Computed values

crystal	space group	case	method	remark	electronic density of states near the Fermi level (within about 0.4 eV) [states/eV per atom]
NbCu2	P63/mmc	neutral Cu vacancy (site 2 of 2), 36-atom cell	HSE06 hybrid DFT	-	0.839
TiAl5	C2/m	-	r2SCAN meta-GGA	-	0.582
Pt2CuAl3	P-4m2	Pd_Pt defect, 1 out of 8	r2SCAN meta-GGA	-	0.375
TaMo7N8	Cm	-	GAM	-	0.417
Ba2Au	P-3m1	-	HISS	-	0.729
LiWF6	Fm-3m	Na_Li defect, 1 out of 4	r²SCAN+SOC	doubtful: the average over energy may be far from the value at the Fermi level itself, and can even change the other way	0.723
Sc5Hf3N8	R-3m	-	DFT (PBEsol)	-	0.199
Ba2CuN2	I4/mmm	neutral B_i defect, calculated in a cell of 25 atoms	r2SCAN meta-GGA	-	0.399
Zr4ZnGa	I422	Al_Ga defect, 1 out of 4	OFR2	-	0.990
ScCu2Si	Cmcm	-	r2SCAN meta-GGA	-	0.416
Y2Rh5As2	P4/mmm	-	LAK	-	0.512
AuInSn	P42/mmc	Al_Sn defect, 1 out of 8	r²SCAN+SOC	-	0.334
Pt2Sn3	P63/mmc	Cu_Pt defect, x_Cu = 25%	DFT (PBEsol)	-	0.333
Sc4CuC2Sb	P-6m2	-	optPBE-vdW	-	0.500
TaMoS3Te	Pm	neutral V_Ta defect (4-fold site), calculated in a cell of 24 atoms	rVV10	-	0.273
Ta2Nb4Si5	C2/c	neutral V_Nb defect (16-fold site), calculated in a cell of 44 atoms	DFT (PBEsol)	-	0.481